* clean cobalt (0001) surface, ordered monolayer of the phosphonic acid C11H25O3P (R-PO(OH)2 → RPO3H* + ½ H2, R = undecyl), packing density 3.81 molecules/nm², 1 per supercell: rev-vdW-DF2 number of gauche bonds in the tails 0 per cell, mean number of bonds to the surface 3 per molecule, mean bond length from the molecule's O to the surface's Co 2.12 Å
* clean copper (111) surface, ordered monolayer of the thiol C11H25NS (R-SH → RS* + ½ H2, R = 11-aminoundecyl), packing density 4.55 molecules/nm², 1 per supercell: rev-vdW-DF2 (remark: without the metal adatoms that real thiolates bind) number of gauche bonds in the tails 0 per cell, mean number of bonds to the surface 2 per molecule, mean bond length from the molecule's S to the surface's Cu 2.29 Å
* clean ruthenium (0001) surface, ordered monolayer of the carboxylic acid C12H24O2 (R-COOH → RCOO* + ½ H2, R = undecyl), packing density 5.29 molecules/nm², 1 per supercell: rev-vdW-DF2 number of gauche bonds in the tails 0 per cell, mean number of bonds to the surface 2 per molecule, mean bond length from the molecule's O to the surface's Ru 2.10 Å
* clean TiO2 anatase (101), ordered monolayer of the carboxylic acid C13H26O2 (R-COOH → RCOO* + H*, R = dodecyl, H* on a surface anion), packing density 2.58 molecules/nm², 1 per supercell: rev-vdW-DF2 number of gauche bonds in the tails 0 per cell, mean number of bonds to the surface 2 per molecule, mean bond length from the molecule's O to the surface's Ti 2.08 Å